lone Ru adatom on the Mg-alloyed Cu(100) surface, with Mg in 25% of top-layer sites by transition-state theory on PBEsol with r2SCAN+rVV10's prefactor (remark: not checked against measurements; the adatom is metastable, as it's lower once it enters or rearranges the surface; the added element's arrangement is assumed; the prefactor is assumed, and may be tenfold off; only a scale, as the barrier is under 3 kT) -> rate per path of exchange with a surface atom (250 °C) 4.1e+11 s⁻¹, rate per path of exchange with a surface atom (400 °C) 7e+11 s⁻¹